| crystal | symmetry | case | functional | remark | formation energy [eV] |
|---|---|---|---|---|---|
| B3N2As | I-4m2 | neutral B vacancy (next to 4 N), 30-atom cell, from the pure elements | DFT (r2SCAN) | doubtful | -0.25 |